Calculated properties

Task: estimate the DFT (r2SCAN) result for O-deficient site (V_O) with added N close to the a-HfO2/a-In2O3 interface (within non-crystalline In2O3, 1.3 Å from interface no. 1) (remark: one site in one model; one charge is only metastable; the glass itself may hold the carrier; includes a wider rearrangement of the stack; the same calculation in HSE06 missed its lab check).
Answer: (+2/+1) charge transition level above the a-In2O3 VBM 1.23 eV and (+1/0) charge transition level above the a-In2O3 VBM 1.76 eV